{"formula": "P-6m2 NbN(10-10) on Fm-3m CaO(100), fit 2", "xc": "r2SCAN+rVV10", "remark": "this method failed a lab check: work of separation", "W_sep [J/m2]": 0.570}
{"formula": "orthorhombic SrHfO3 (010) with a cubic AlAs (110) overlayer, lattice match 3", "xc": "r2SCAN+rVV10", "W_sep [J/m2]": 1.32, "shortest nearest-neighbour distance across the interface [Å]": 1.83, "interface dipole [eV]": 2.31}
{"formula": "P42/mnm RuO2(110) on C2/m Lu2Si2O7(010), fit 2", "xc": "r2SCAN+rVV10", "remark": "this method failed a lab check: work of separation", "W_sep [J/m2]": 0.844}
{"formula": "hexagonal Hf (10-10) with a cubic V3Sb (100) overlayer", "xc": "r2SCAN+rVV10", "W_sep [J/m2]": 4.17, "shortest nearest-neighbour distance across the interface [Å]": 2.51, "work function of the film minus that of the substrate [eV]": -0.260}
{"formula": "tetragonal KInTe2 (100) with a face-centered cubic Au (111) overlayer", "xc": "r2SCAN+rVV10", "remark": "this method failed a lab check: work of separation", "W_sep [J/m2]": 0.607}
{"formula": "Pnnm FeSe2(101) on Pnma CsPbBr3(010)", "xc": "r2SCAN+rVV10", "W_sep [J/m2]": 0.508, "shortest nearest-neighbour distance across the interface [Å]": 2.65, "interface dipole [eV]": -0.00322}
{"formula": "cubic CrN (100) with a hexagonal InN (11-20) overlayer", "xc": "r2SCAN+rVV10", "W_sep [J/m2]": 1.66, "shortest nearest-neighbour distance across the interface [Å]": 2.07, "interface dipole [eV]": 0.532}
{"formula": "orthorhombic Sr2In2O5 (100) with a cubic NaCl (110) overlayer", "xc": "r2SCAN+rVV10", "W_sep [J/m2]": 0.678, "shortest nearest-neighbour distance across the interface [Å]": 2.25}
{"formula": "rhombohedral KLaO2 (10-14) with an orthorhombic PtGe (001) overlayer", "xc": "r2SCAN+rVV10", "remark": "this method failed a lab check: work of separation", "W_sep [J/m2]": 1.05}
{"formula": "tetragonal Cu2ZnSiTe4 (001) with a cubic FeSi (100) overlayer", "xc": "r2SCAN+rVV10", "W_sep [J/m2]": 1.87, "shortest nearest-neighbour distance across the interface [Å]": 2.40, "interface dipole [eV]": 0.494}
{"formula": "monoclinic SrAl4O7 (001) with a cubic BN (110) overlayer", "xc": "r2SCAN+rVV10", "W_sep [J/m2]": 1.76, "shortest nearest-neighbour distance across the interface [Å]": 1.42, "interface dipole [eV]": 1.49}
{"formula": "cubic PbS (100) with an orthorhombic YCuS2 (100) overlayer", "xc": "r2SCAN+rVV10", "W_sep [J/m2]": 0.386, "shortest nearest-neighbour distance across the interface [Å]": 2.78, "interface dipole [eV]": 0.746}